| Formula | Method | Result | measured |
|---|---|---|---|
| B1 RbF | RPBE | high-frequency relative permittivity 1.96 | electronic permittivity = 1.93 (square of refractive index) |
| alpha-spodumene (LiAlSi2O6) | PBE0 | aggregate shear modulus 82.9 GPa; aggregate Young's modulus 209 GPa; Poisson coefficient ν in the isotropic approximation 0.259; elastic tensor component C11 225 GPa; elastic tensor component C12 95.0 GPa; elastic tensor component C13 106 GPa | shear modulus = 72 GPa (spodumene, single crystal, 298 K, isotropic average), Poisson's ratio = 0.26 (spodumene, isotropic Voigt-Reuss-Hill average from single-crystal elastic constants); LiAlSi2O6 (keatite type, P41212): Young's modulus = 118 GPa (ceramic) |